Calculations on Ce₂AgAuSi₂ [P3m1] with r²SCAN yield a DOS within ~0.2 eV of E_F of 1.106 states/eV per atom, a spin polarization P close to the Fermi level of 82.24 % and a largest single-site spin moment (m_max) of 0.920 μB.